Task: estimate the r2SCAN on HSE06 geometries result for Mn_Sn in tetragonal rutile SnO2 (charge +1, spin 2, about C2v symmetry, nucleus: O with 1 Mn at 2.05 Å and 2 Sn at 2.25 Å, 2.05 Å from the atom with the most spin).
Answer: electric quadrupole interaction constant eQV_zz/h of O-17 -5.92 MHz and Voronoi spin population of the atom 0.593 electrons

Task: estimate the r2SCAN on HSE06 geometries result for the (Ga_Hf–La_Hf) defect complex in ordered Hf0.5Zr0.5O2 (Pc) (polar orthorhombic phase, Hf and Zr in alternate (001) planes, charge -1, spin 1/2, about C1 symmetry, nucleus: O with 1 Ga at 1.93 Å, 1 O at 2.09 Å, 1 Zr at 2.13 Å and 1 La at 2.44 Å, 2.09 Å from the atom with the most spin) (remark: this charge is never the stable one; the sign means little, as η is near 1).
Answer: electric quadrupole interaction constant eQV_zz/h of O-17 6.03 MHz

Task: estimate the DD-PBE0 on HSE06 geometries result for the (S_O–Vac_Ga) defect complex in beta-Ga2O3 (C2/m) (charge 0, spin 1/2, on the Ga site with 4 O at a mean 1.84 Å and the O site with 3 Ga at a mean 1.87 Å, about C1 symmetry, nucleus: O with 3 Ga at 1.92 to 1.98 Å, 2.4 Å from the atom with the most spin) (remark: a lower, rearranged state exists; the sign means little, as η is near 1).
Answer: electric quadrupole interaction constant eQV_zz/h of O-17 -1.19 MHz

Q: What does r2SCAN on HSE06 geometries give for the (C_Al–Zr_Al) defect complex in alpha-Al2O3 (R-3c) (charge -1, spin 1/2, about C1 symmetry, nucleus: O with 1 C at 1.28 Å and 3 Al at 1.90 to 2.23 Å, 1.28 Å from the atom with the most spin) (remark: this charge is never the stable one; the sign means little, as η is near 1)?
A: The electric quadrupole interaction constant eQV_zz/h of O-17 is -4.16 MHz.